[r²SCAN] Co₄SrBaP₈ in P4/mmm, tetragonal: density of states within about 0.4 eV of the Fermi level = 0.555 states/eV per atom, energy of mixing from BaCo2P4 and SrCo2P4 in the I4/mmm structure = 4.950 meV/atom
[HISS] MgZn3Sn2O8 in Imm2, neutral O vacancy (next to 1 Sn and 3 Zn), 28-atom cell: calculated widest gap near the Fermi level = 2.358 eV, calculated gap between filled and empty levels = 2.358 eV
[r²SCAN] SnAuPd₄As₂ in Immm, orthorhombic (remark: doubtful: it relaxed to a cell whose proportions differ from the given one's by over 8%): formation energy = -0.3 eV/atom
[PBEsol] Pt₅Fe(1 1 0) in P4/mmm, tetragonal, 3.9 Å thick: work function = 5.6 eV
[HISS+SOC] Na₃Ba₃As₂Bi(10-10) in P-62m, hexagonal, 14.2 Å thick: calculated smallest direct gap = 0.629 eV
[PBEsol] SnInPt₂Ba(0 1 0) in P2₁/m, monoclinic, 9.3 Å thick: density of states within about 0.2 eV of the Fermi level = 0.530 states/eV per atom
[r2SCAN+rVV10] GaBaNaF₆ in P312, trigonal, Pb-on-Na substitution, site fraction 1/6: net spin moment of the cell = 1 μB, largest spin moment on one atom = 0.186 μB
[HSE06] Ga5AlP2Sb4 in P1, neutral Ga vacancy (site 1 of 3), 24-atom cell: calculated widest gap near the Fermi level = 0.701 eV, calculated gap between filled and empty levels = 0.000 eV
[r²SCAN] Zr₂HfSc(0 0 1) in Pnma, orthorhombic, 6.4 Å thick: density of states within about 0.2 eV of the Fermi level = 1.015 states/eV per atom
[r²SCAN] U₂Cs₂O₇ in C2/m, monoclinic, neutral O vacancy (3-fold site), 33-atom supercell (remark: doubtful): net spin moment of the cell = 2 μB
[r²SCAN] CuYBC in P4/nmm, tetragonal: density of states within about 0.4 eV of the Fermi level = 0.261 states/eV per atom
[HSE06] MnTeMoO₆, N-on-O substitution (3-fold site) in a sheet, site fraction 1/24 (remark: not the ground state; doubtful): ionization energy = 6.8 eV
[PBEsol] Zr₆C₂O(0 1 0) in Pnnm, orthorhombic, 11.3 Å thick: work function = 3.1 eV
[rev-vdW-DF2] CrTi₃HfC₅ in R3m, rhombohedral, neutral Hf vacancy, 40-atom supercell (remark: doubtful: the cells may be in different spin or electronic states, so their differences needn't come from the stated change): density of states within about 0.4 eV of the Fermi level = 0.418 states/eV per atom, spin polarisation near the Fermi level = 21.16 %, net spin moment of the cell = 3.998 μB, largest spin moment on one atom = 1.189 μB
[PBEsol] Fe₂Ca₂Ge₂N(0 1 0) in C2/m, monoclinic, 7.9 Å thick: density of states within about 0.2 eV of the Fermi level = 0.758 states/eV per atom
[PBEsol] WScN₃ in P2₁/m, monoclinic: bulk modulus = 140 GPa
[r2SCAN+rVV10] Ta2Si in Pnma, Ti substituting for Ta (10-fold site), 1 in 16: density of states within about 0.4 eV of the Fermi level = 0.318 states/eV per atom
[HISS] ZnCo₂Zr in P4/mmm, tetragonal, neutral antisite Zr on the Zn sublattice, 32-atom supercell: density of states within about 0.4 eV of the Fermi level = 0.197 states/eV per atom
[PBEsol] MnCuNaSe₂ in Cm, monoclinic, Zn-on-Cu substitution, site fraction 1/6 (remark: doubtful: it relaxed to a cell whose proportions differ from the given one's by over 8%): net spin moment of the cell = 0.048 μB, largest spin moment on one atom = 3.852 μB
[SevenNet-0+D3(BJ) (machine-learned potential)] Cu₂BeBr₄ in I-42m, tetragonal, S-on-Br substitution, site fraction 1/20: substitution energy = 0.6 eV
[AM05] Sn₃Ge₃Se₅Te in P3m1, trigonal, neutral antisite Ge on the Sn sublattice (site 2 of 3), relative to the pure elements, supercell of 36 atoms (remark: doubtful: it includes the strain energy of another functional's geometry): formation energy = 0.4 eV
[r²SCAN] AuPd₂Pt₉ in P4/mmm, tetragonal, neutral Pt vacancy (site 2 of 4), relative to the pure elements, supercell of 24 atoms (remark: doubtful): formation energy = 0.8 eV
[HSE06] AuCs₅As₂ in R-3m, rhombohedral: formation energy = -0.4 eV/atom
[r²SCAN] IrCs₂ClBr₅(1 0 0) in I4mm, tetragonal, 3.7 Å thick: mean distance to the nearest neighbour = 2.711 Å, distance between the film's outermost nuclei = 3.538 Å, shortest distance between two atoms = 2.377 Å
[BEEF-vdW] ScNi5Ga7 in Imm2 (remark: doubtful: the average over energy may be far from the value at the Fermi level itself, and can even change the other way): density of states within about 0.4 eV of the Fermi level = 0.513 states/eV per atom
[HSE06] FrNa2SbS4 in I-42m, (100) surface, 7.3 Å film: electron affinity = 3.0 eV
[HSE06] Ti3NbN4 in Pm-3m, Fe substituting for Ti, 1 in 12: largest spin moment on one atom = 3.572 μB
[SOGGA] Ta4GaP in P4/mcc, Al substituting for Ga, 1 in 4 (remark: doubtful: it includes the strain energy of another functional's geometry): substitution energy = 0.4 eV
[AM05] Rh₂Sc₃Mg₃ in P-62m, hexagonal, Hf-on-Sc substitution, site fraction 1/9 (remark: doubtful: it includes the strain energy of another functional's geometry): substitution energy = 0.2 eV
[PBEsol] D03 AlFe₃, Li-on-Al substitution, site fraction 1/8: lattice constant a = 5.654 Å, mean distance from the doped site to its 8 nearest neighbours = 2.395 Å, change in volume per atom = -0.232 %
[HSE06] GaIrY(0 0 1) in Pnma, orthorhombic, 11.5 Å thick: calculated band gap = 0.0 eV
[mBEEF] Pd₂ZrMg(1 1 0) in P4/mmm, tetragonal, 4.5 Å thick (remark: doubtful: it includes the strain energy of another functional's geometry): surface energy = 1.2 J/m2